DFT results

crystal & symmetry & system & functional & remark & result & measured \\
\hline
Co$_2$Pt$_3$Cu (101) surface & #123 & 5.2 Å thick film & HSE06 hybrid DFT & doubtful: it includes the strain energy of another functional's geometry & surface formation energy 1.9 J m⁻² & - \\
CeTi$_2$O$_6$ (11-20) surface & #162 & 10.1 Å thick film & HSE06 hybrid DFT & - & computed direct gap E$_g$,dir 3.726 eV & bulk CeTi2O6 (C2/m): band gap 2.7 eV \\